PBEsol run on Ni3Ag3TeO8 [C2/m], neutral Ni-on-Ag antisite (Ni_Ag) (site 1 of 2), 30-atom supercell (remark: doubtful) finished: density of states within about 0.4 eV of the Fermi level = 0.329 states/eV per atom, net spin moment of the cell = 9 μB, largest spin moment on one atom = 1.350 μB
PBEsol run on Pd4Ag3Te [I4/mmm] finished: density of states within about 0.4 eV of the Fermi level = 0.447 states/eV per atom
HSE06 run on CuRhIrSi [F-43m], neutral Cu-on-Rh antisite (Cu_Rh), 32-atom supercell (remark: doubtful: the average over energy may be far from the value at the Fermi level itself, and can even change the other way) finished: density of states within about 0.4 eV of the Fermi level = 0.213 states/eV per atom
r2SCAN run on InAuZr [P63mc], W atom occupying a Zr lattice site (W_Zr), 1/12 substitution finished: density of states within about 0.4 eV of the Fermi level = 0.365 states/eV per atom
optB86b-vdW run on Pd4La2Ge3As [P4mm], neutral vacant La site (Va_La) (next to 4 As, 4 Ge and 8 Pd), 30-atom supercell finished: density of states within about 0.4 eV of the Fermi level = 0.589 states/eV per atom
vdW-DF2 run on VCo3Si5 [I-4m2], neutral V-on-Co antisite (next to 8 Si), 36-atom cell finished: density of states within about 0.4 eV of the Fermi level = 0.423 states/eV per atom
LAK run on Si3C [P-3m1], neutral C vacancy, 32-atom cell finished: density of states within about 0.4 eV of the Fermi level = 0.139 states/eV per atom
PBEsol run on PdHfGe [Cmc21] finished: density of states within about 0.4 eV of the Fermi level = 0.260 states/eV per atom
PBEsol+U run on Co7Ti4Ge6 [Im-3m], neutral O in an interstitial position (O_i), 34-atom supercell (remark: doubtful: the average over energy may be far from the value at the Fermi level itself, and can even change the other way) finished: density of states within about 0.4 eV of the Fermi level = 0.657 states/eV per atom
PBEsol run on ε-Ti2N finished: density of states within about 0.4 eV of the Fermi level = 0.503 states/eV per atom
MS1 run on Au4Mg4Ba3 [Immm] finished: density of states within about 0.4 eV of the Fermi level = 0.535 states/eV per atom
mBEEF run on Ga9ZrSc2 [P4/mmm], neutral O in an interstitial position (O_i), 24-atom supercell finished: density of states within about 0.4 eV of the Fermi level = 0.365 states/eV per atom
r2SCAN+SOC run on Ir3TiLa2Si4 [P-4m2], neutral vacant Ir site (Va_Ir) (5-fold site), 30-atom supercell finished: density of states within about 0.4 eV of the Fermi level = 0.568 states/eV per atom
PBEsol run on Ru2SrGeAs [I4mm], neutral native Sr interstitial (Sr_i), 25-atom supercell finished: density of states within about 0.4 eV of the Fermi level = 0.409 states/eV per atom
r2SCAN+SOC run on In2AuLa3Mg3 [P31m], neutral vacant In site (Va_In), 27-atom supercell finished: density of states within about 0.4 eV of the Fermi level = 0.757 states/eV per atom
HSE06 run on Mg3Ni2Sr [P6/mmm] finished: density of states within about 0.4 eV of the Fermi level = 0.415 states/eV per atom, shear modulus (Hill average) = 27.67 GPa, Young's modulus (Hill average) = 70.07 GPa, elastic constant C11 = 77.00 GPa, elastic constant C12 = 26.59 GPa, elastic constant C13 = 38.62 GPa
LDA run on W2Ta [I4/mmm], Mo atom occupying a W lattice site (Mo_W), 1/18 substitution finished: density of states within about 0.4 eV of the Fermi level = 0.421 states/eV per atom
HISS run on MgLaSn [P63/mmc], neutral C interstitial, 36-atom cell finished: density of states within about 0.4 eV of the Fermi level = 0.374 states/eV per atom
r2SCAN run on LaPt3Sn [P4mm], neutral La vacancy, 30-atom cell finished: density of states within about 0.4 eV of the Fermi level = 0.392 states/eV per atom
r2SCAN+rVV10 run on TaW3S3Se5 [Pm], neutral W vacancy (next to 1 S and 5 Se), 24-atom cell finished: density of states within about 0.4 eV of the Fermi level = 0.369 states/eV per atom
r2SCAN run on AuPtCa2 [Fm-3m], Na atom occupying a Ca lattice site (Na_Ca), 1/16 substitution finished: density of states within about 0.4 eV of the Fermi level = 0.412 states/eV per atom
BEEF-vdW run on Heusler AlRu2Nb, Pt atom occupying a Ru lattice site (Pt_Ru), 1/16 substitution finished: density of states within about 0.4 eV of the Fermi level = 0.417 states/eV per atom
r2SCAN run on Sc5SeS5 [P-1] finished: density of states within about 0.4 eV of the Fermi level = 0.378 states/eV per atom
LDA run on Al3IrTa2 [P63/mmc] finished: density of states within about 0.4 eV of the Fermi level = 0.546 states/eV per atom